Computed values

| formula | symmetry | case | theory | magnetic moment [μB/atom] |
|---|---|---|---|---|
| MoGaOBr4 | C2, monoclinic | on the lattice of MoGaOCl4 | DFT (LDA) | 0.13 |